First-principles data

- RuRh5 [C2/m], (100) surface, 22.7 Å film: DFT (PBEsol) computed VBM–CBM gap 0.00 eV